Computed values

When triclinic V₄O₂H₇F (P1) is calculated with HISS (remark: doubtful), the hole mass (harmonic mean over directions) is 2.094 m_e. We ran vdW-DF3-opt1 on rhombohedral ZrS₂ (R-3m) and found that its hole mass (harmonic mean over directions) is 0.711 m_e. We ran DFT-r2SCAN on monoclinic InGa₂Al₂BAs₆ (Cm) and found that its hole mass (harmonic mean over directions) is 0.125 m_e and its energy of mixing from Ga3Al2BAs6 and In3Al2BAs6 in the Cm structure is 4.654 meV/atom. We ran rev-vdW-DF2 on a nanosheet of triclinic SiAsS (P-1) (1L) and found that its hole mass (harmonic mean over directions) is 0.875 m_e. When a nanosheet of monoclinic AgGaP₂S₆ (C2) (2 ML) is calculated with r2SCAN+D3(BJ) (remark: doubtful), the hole mass (harmonic mean over directions) is 0.812 m_e. We ran DFT-r2SCAN on tetragonal AgCuIn₂Te₄ (I-42m) (remark: doubtful: the gap is so narrow that the bands may be inverted) and found that its hole mass (harmonic mean over directions) is 0.093 m_e. We ran vdW-DF3-opt1 on monoclinic BaSrTa₂N₂O₄ (Cm) and found that its hole mass (harmonic mean over directions) is 0.367 m_e. When cubic ordered Mg₀.₇₅Hg₀.₂₅Se (P-43m) is calculated with mBEEF, the hole mass (harmonic mean over directions) is 0.464 m_e. When monoclinic PbCdSn₂Se₂S₂ (C2/m) is calculated with DFT (LDA) (remark: doubtful: the gap is so narrow that the bands may be inverted), the hole mass (harmonic mean over directions) is 0.222 m_e. When YMoN3 (Pmc21) is calculated with DFT-PBEsol, the hole mass (harmonic mean over directions) is 1.052 m_e, the shear modulus (Hill average) is 72.90 GPa, the Young's modulus (Hill average) is 188.6 GPa, the Poisson's ratio (Hill average) is 0.294 and the longitudinal speed of sound in a polycrystal is 6.474 km/s. We ran DFT-PBEsol on monoclinic MgV₂O₆ (C2/m) and found that its hole mass (harmonic mean over directions) is 3.374 m_e, its Poisson's ratio (Hill average) is 0.217, its longitudinal speed of sound in a polycrystal is 4.895 km/s, its transverse speed of sound in a polycrystal is 2.943 km/s and its elastic Debye temperature is 410.4 K. We ran r2SCAN+D3(BJ) on tetragonal BeZnS₂ (I-42d) and found that its hole mass (harmonic mean over directions) is 0.612 m_e.